First-principles data

Ag2Pt3O8 in C2/m / DFT (r2SCAN) / ΔHf: -0.5 eV/atom